DFT results

Tl2NiMnBr6 (P4/mbm)
functional: r2SCAN+U+rVV10
maximum atomic magnetic moment μ<sub>max</sub>: 4.49 μ_B
volume magnetization μ<sub>0M</sub>: 0.00 T
magnetic energy difference ΔE = E<sub>other</sub> − E<sub>FM</sub> (lowest-energy other order): -92.7 meV per magnetic atom

NaMn<sub>2</sub>O<sub>4</sub> (P2<sub>1</sub>, No. 4)
functional: r2SCAN+U
maximum atomic magnetic moment μ<sub>max</sub>: 3.14 μ_B
volume magnetization μ<sub>0M</sub>: 0.00 T
magnetic energy difference ΔE = E<sub>other</sub> − E<sub>FM</sub> (lowest-energy other order): -40 meV per magnetic atom

Lu<sub>4</sub>Ta<sub>3</sub>Os<sub>9</sub> (Pm-3m, No. 221)
functional: r2SCAN meta-GGA
maximum atomic magnetic moment μ<sub>max</sub>: 0.58 μ_B
volume magnetization μ<sub>0M</sub>: 0.04 T
absolute value of the spin polarization at E<sub>F</sub>: 55 %
magnetic energy difference ΔE = E<sub>other</sub> − E<sub>FM</sub> (lowest-energy other order): 20 meV per magnetic atom

LiFe<sub>2</sub>O<sub>3</sub> (C2/m, No. 12)
functional: r2SCAN+U
maximum atomic magnetic moment μ<sub>max</sub>: 3.87 μ_B
volume magnetization μ<sub>0M</sub>: 0.00 T
magnetic energy difference ΔE = E<sub>other</sub> − E<sub>FM</sub> (lowest-energy other order): -108 meV per magnetic atom